Computed values

Formula, Functional, "Single-axis rms displacement u_rms (Nb, 298 K) [angstrom]", "Single-axis rms displacement u_rms (Co, 298 K) [angstrom]", "Single-axis rms displacement u_rms (Sn, 298 K) [angstrom]"
half-Heusler CoNbSn, r2SCAN, 0.060, 0.062, 0.063